Relaxed structures from a DFT study of Mg on Si's site next to interstitial O in SiC (P63mc); 4H polytype

They can include metastable forms, forms that only their symmetry keeps from distorting, and reference structures, such as a clean host or a free molecule. Many lattices were held, and may come from another functional. Learned potentials proposed many of the starting structures, and made any amorphous part.

A supercell with the defect (48 C, 1 Mg, 1 O and 47 Si atoms, charge -1, net moment 1 μB), relaxed in r2SCAN:
97
Lattice="9.2337 5.3311 0 -9.2337 5.3311 0 0 5.3311 10.0772" pbc="T T T"
Si 4.597 2.655 0.002
Mg -1.539 2.836 0.019
Si 1.559 7.987 0.002
Si 6.042 5.225 0.119
Si 0.115 10.557 0.119
C 1.535 2.657 1.885
C -6.155 5.319 1.891
C -3.076 5.319 1.874
C -0.001 5.319 1.875
C 3.078 5.319 1.892
C -4.627 7.984 1.895
C -1.538 7.992 1.885
C 1.551 7.983 1.896
C 4.621 7.988 1.885
C 6.109 5.295 1.969
C 0.048 10.626 1.97
C -1.538 2.63 2.07
Si -0.001 1.774 2.547
Si -4.611 4.431 2.506
Si -1.538 4.412 2.52
Si 1.535 4.431 2.507
Si -6.166 7.096 2.517
Si -3.083 7.093 2.501
Si 0.007 7.093 2.502
Si 3.09 7.095 2.518
Si 6.16 7.105 2.546
Si -1.538 9.772 2.523
Si 4.59 4.415 2.564
Si 1.569 9.746 2.564
C 1.546 4.439 4.403
C -1.538 4.46 4.419
C -6.159 7.1 4.412
C -3.08 7.115 4.39
C 0.005 7.114 4.39
C 3.084 7.1 4.412
C 6.135 7.109 4.439
C -4.631 9.762 4.442
C -1.537 9.816 4.386
C 1.556 9.762 4.443
C 4.613 9.77 4.402
C 0.024 12.44 4.44
Si -3.089 5.33 5.001
Si 0.012 5.33 5.001
Si -7.689 7.998 5.048
Si -4.623 7.986 5.039
Si 1.547 7.986 5.04
Si 4.613 7.998 5.047
Si 7.696 8.001 5.027
Si -1.538 8.052 4.956
Si -3.087 10.676 5.041
Si 0.011 10.676 5.041
Si 3.074 5.33 5.05
Si 3.084 10.661 5.05
C -1.539 8.1 6.786
C 0.002 5.339 6.891
C -4.625 7.992 6.914
C 1.546 7.992 6.913
C 4.613 8.018 6.93
C -6.163 10.672 6.936
C -3.083 10.692 6.91
C 0.006 10.692 6.91
C 3.084 10.672 6.936
C 6.153 10.67 6.891
C -1.539 13.342 6.928
C 1.542 13.349 6.931
Si -1.539 6.313 7.218
Si -3.104 8.921 7.544
Si 0.024 8.921 7.543
Si 1.526 6.231 7.563
Si -6.153 8.894 7.568
Si 3.073 8.893 7.568
Si 6.159 8.897 7.559
Si -4.622 11.57 7.562
Si -1.539 11.56 7.551
Si 1.542 11.57 7.562
Si 4.628 11.562 7.563
Si -0.004 14.228 7.56
O -1.538 6.751 8.787
C -3.256 9.001 9.359
C 0.178 9.002 9.357
C -1.538 11.55 9.444
C 1.521 6.219 9.46
C 6.135 8.84 9.459
C -6.18 8.889 9.459
C 3.101 8.889 9.459
C 4.633 11.549 9.461
C -4.647 11.581 9.454
C 1.569 11.582 9.455
C 0.02 14.173 9.46
C 7.694 11.188 9.812
Si -3.109 10.665 10.044
Si 0.032 10.667 10.043
Si -4.609 8.025 10.057
Si 1.531 8.025 10.056
Si -6.155 10.66 10.072
Si 3.079 10.661 10.073
Si -1.538 13.31 10.071

A supercell with the defect (48 C, 1 Mg, 1 O and 47 Si atoms, charge -1, net moment 1 μB), relaxed in HSE06:
97
Lattice="9.2337 5.3311 0 -9.2337 5.3311 0 0 5.3311 10.0772" pbc="T T T"
Si 4.598 2.655 0.002
Mg -1.539 2.843 0.021
Si 1.559 7.986 0.002
Si 6.041 5.224 0.119
Si 0.116 10.556 0.12
C 1.536 2.657 1.885
C -6.155 5.319 1.892
C -3.076 5.319 1.875
C -0.001 5.32 1.875
C 3.078 5.319 1.892
C -4.627 7.984 1.896
C -1.538 7.992 1.886
C 1.55 7.984 1.896
C 4.621 7.988 1.885
C 6.109 5.296 1.969
C 0.048 10.627 1.97
C -1.538 2.632 2.074
Si -0.001 1.774 2.548
Si -4.611 4.431 2.506
Si -1.538 4.413 2.523
Si 1.535 4.431 2.507
Si -6.166 7.096 2.517
Si -3.083 7.093 2.502
Si 0.007 7.093 2.502
Si 3.09 7.095 2.518
Si 6.16 7.105 2.547
Si -1.538 9.773 2.522
Si 4.59 4.415 2.564
Si 1.569 9.746 2.564
C 1.547 4.438 4.403
C -1.538 4.462 4.42
C -6.159 7.1 4.412
C -3.08 7.115 4.39
C 0.005 7.114 4.391
C 3.083 7.1 4.412
C 6.134 7.109 4.44
C -4.631 9.762 4.442
C -1.538 9.816 4.386
C 1.556 9.762 4.444
C 4.612 9.77 4.402
C 0.024 12.44 4.441
Si -3.089 5.331 5
Si 0.013 5.33 5.001
Si -7.689 7.998 5.048
Si -4.624 7.986 5.039
Si 1.547 7.986 5.039
Si 4.612 7.998 5.047
Si 7.696 8.001 5.025
Si -1.538 8.052 4.955
Si -3.087 10.676 5.04
Si 0.011 10.676 5.04
Si 3.074 5.33 5.05
Si 3.084 10.661 5.05
C -1.539 8.101 6.787
C 0.003 5.338 6.891
C -4.625 7.991 6.913
C 1.546 7.991 6.913
C 4.612 8.017 6.93
C -6.162 10.672 6.937
C -3.084 10.692 6.91
C 0.006 10.692 6.91
C 3.084 10.672 6.937
C 6.152 10.67 6.891
C -1.539 13.342 6.928
C 1.543 13.349 6.931
Si -1.539 6.314 7.216
Si -3.104 8.921 7.542
Si 0.025 8.921 7.542
Si 1.526 6.23 7.563
Si -6.153 8.893 7.569
Si 3.073 8.893 7.569
Si 6.158 8.896 7.559
Si -4.621 11.569 7.562
Si -1.539 11.56 7.551
Si 1.542 11.569 7.562
Si 4.627 11.561 7.563
Si -0.004 14.227 7.56
O -1.538 6.743 8.789
C -3.259 9.002 9.358
C 0.182 9.003 9.356
C -1.538 11.55 9.444
C 1.522 6.219 9.46
C 6.134 8.839 9.459
C -6.181 8.889 9.459
C 3.102 8.889 9.46
C 4.633 11.549 9.461
C -4.647 11.582 9.454
C 1.569 11.583 9.455
C 0.021 14.172 9.46
C 7.694 11.185 9.803
Si -3.11 10.667 10.043
Si 0.033 10.668 10.043
Si -4.611 8.025 10.057
Si 1.534 8.025 10.056
Si -6.155 10.66 10.072
Si 3.078 10.66 10.073
Si -1.538 13.31 10.071

A supercell with the defect (48 C, 1 Mg, 1 O and 47 Si atoms, charge -1, net moment 1 μB), relaxed in PBEsol:
97
Lattice="9.2337 5.3311 0 -9.2337 5.3311 0 0 5.3311 10.0772" pbc="T T T"
Si 4.599 2.658 0.002
Mg -1.538 2.841 0.034
Si 1.559 7.99 0.003
Si 6.043 5.231 0.118
Si 0.113 10.564 0.119
C 1.536 2.655 1.884
C -6.155 5.318 1.891
C -3.075 5.319 1.874
C -0.002 5.319 1.874
C 3.078 5.317 1.892
C -4.627 7.983 1.895
C -1.538 7.992 1.885
C 1.551 7.983 1.896
C 4.621 7.985 1.884
C 6.107 5.294 1.972
C 0.05 10.625 1.973
C -1.538 2.629 2.086
Si 0.005 1.769 2.55
Si -4.61 4.43 2.505
Si -1.537 4.418 2.522
Si 1.535 4.43 2.506
Si -6.165 7.094 2.517
Si -3.083 7.093 2.5
Si 0.007 7.093 2.501
Si 3.09 7.093 2.518
Si 6.154 7.099 2.548
Si -1.538 9.773 2.519
Si 4.588 4.412 2.565
Si 1.571 9.743 2.565
C 1.548 4.437 4.402
C -1.537 4.461 4.42
C -6.158 7.098 4.412
C -3.08 7.114 4.388
C 0.005 7.113 4.388
C 3.083 7.099 4.412
C 6.133 7.108 4.44
C -4.631 9.76 4.444
C -1.537 9.819 4.383
C 1.556 9.761 4.445
C 4.611 9.769 4.401
C 0.026 12.439 4.441
Si -1.538 8.052 4.948
Si -3.091 5.33 4.999
Si 0.014 5.33 5
Si -7.687 7.998 5.05
Si -4.623 7.984 5.039
Si 1.547 7.984 5.04
Si 4.611 7.997 5.049
Si 7.696 8 5.024
Si -3.087 10.674 5.04
Si 0.011 10.674 5.041
Si 3.074 5.33 5.052
Si 3.084 10.661 5.052
C -1.54 8.104 6.781
C 0.006 5.335 6.89
C -4.624 7.99 6.914
C 1.545 7.99 6.913
C 4.611 8.017 6.932
C -6.162 10.671 6.937
C -3.083 10.691 6.911
C 0.005 10.691 6.911
C 3.083 10.671 6.938
C 6.149 10.666 6.89
C -1.539 13.341 6.926
C 1.543 13.349 6.933
Si -1.54 6.31 7.202
Si -3.101 8.918 7.541
Si 0.021 8.918 7.541
Si 1.526 6.23 7.563
Si -6.151 8.893 7.57
Si 3.07 8.893 7.569
Si 6.158 8.896 7.559
Si -4.621 11.569 7.562
Si -1.54 11.56 7.551
Si 1.541 11.569 7.563
Si 4.627 11.561 7.564
Si -0.005 14.227 7.56
O -1.538 6.76 8.781
C -3.256 9 9.359
C 0.179 9.002 9.357
C -1.538 11.551 9.444
C 1.524 6.22 9.459
C 6.137 8.843 9.457
C -6.179 8.89 9.46
C 3.1 8.89 9.46
C -4.646 11.583 9.454
C 1.569 11.584 9.455
C 4.631 11.55 9.46
C 0.018 14.176 9.459
C 7.694 11.215 9.819
Si -3.108 10.669 10.044
Si 0.032 10.671 10.043
Si -4.611 8.022 10.058
Si 1.534 8.022 10.057
Si -6.155 10.66 10.072
Si 3.078 10.661 10.073
Si -1.538 13.314 10.069

A supercell with the defect (48 C, 1 Mg, 1 O and 47 Si atoms, charge -1, net moment 1 μB), relaxed in RPBE:
97
Lattice="9.2337 5.3311 0 -9.2337 5.3311 0 0 5.3311 10.0772" pbc="T T T"
Si 4.598 2.658 0.002
Mg -1.538 2.845 0.037
Si 1.559 7.99 0.002
Si 6.04 5.229 0.121
Si 0.116 10.561 0.121
C 1.535 2.655 1.884
C -6.154 5.318 1.891
C -3.075 5.319 1.874
C -0.002 5.319 1.874
C 3.077 5.318 1.892
C -4.627 7.983 1.895
C -1.538 7.993 1.884
C 1.551 7.983 1.896
C 4.621 7.986 1.884
C 6.106 5.294 1.973
C 0.05 10.625 1.974
C -1.538 2.63 2.085
Si -4.61 4.43 2.505
Si -1.538 4.417 2.523
Si 1.534 4.43 2.506
Si -6.165 7.094 2.517
Si -3.083 7.093 2.5
Si 0.007 7.093 2.5
Si 3.09 7.094 2.518
Si 6.155 7.101 2.549
Si -1.538 9.773 2.52
Si 0.004 1.77 2.55
Si 4.587 4.412 2.566
Si 1.572 9.744 2.566
C 1.548 4.437 4.401
C -1.537 4.462 4.42
C -6.158 7.098 4.412
C -3.08 7.114 4.388
C 0.005 7.114 4.388
C 3.083 7.099 4.411
C 6.133 7.109 4.441
C -4.631 9.76 4.444
C -1.537 9.819 4.383
C 1.556 9.761 4.445
C 4.611 9.769 4.4
C 0.026 12.44 4.442
Si -1.538 8.052 4.948
Si -3.091 5.33 4.999
Si 0.014 5.33 5
Si -7.687 7.998 5.049
Si -4.623 7.984 5.039
Si 1.547 7.984 5.039
Si 4.611 7.997 5.048
Si 7.696 8 5.023
Si -3.088 10.675 5.04
Si 0.011 10.675 5.04
Si 3.074 5.33 5.051
Si 3.084 10.661 5.051
C -1.539 8.105 6.781
C 0.006 5.334 6.889
C -4.624 7.99 6.914
C 1.545 7.99 6.913
C 4.611 8.017 6.931
C -6.162 10.671 6.937
C -3.083 10.691 6.911
C 0.005 10.691 6.911
C 3.083 10.671 6.937
C 6.148 10.666 6.889
C -1.539 13.342 6.926
C 1.544 13.349 6.932
Si -1.54 6.309 7.2
Si -3.102 8.919 7.541
Si 0.022 8.919 7.541
Si 1.526 6.23 7.563
Si -6.151 8.893 7.569
Si 3.07 8.893 7.569
Si 6.158 8.895 7.558
Si -4.621 11.569 7.562
Si -1.539 11.56 7.551
Si 1.542 11.569 7.563
Si 4.627 11.561 7.564
Si -0.004 14.227 7.559
O -1.538 6.756 8.781
C -3.256 9.001 9.359
C 0.178 9.002 9.357
C -1.538 11.551 9.444
C 1.523 6.22 9.459
C 6.136 8.842 9.457
C -6.179 8.89 9.459
C 3.1 8.89 9.46
C -4.646 11.583 9.454
C 1.569 11.584 9.455
C 4.632 11.55 9.46
C 0.019 14.176 9.458
C 7.694 11.205 9.824
Si -3.108 10.669 10.043
Si 0.032 10.67 10.043
Si -4.61 8.023 10.058
Si 1.533 8.023 10.057
Si -6.155 10.661 10.072
Si 3.078 10.661 10.073
Si -1.538 13.313 10.069
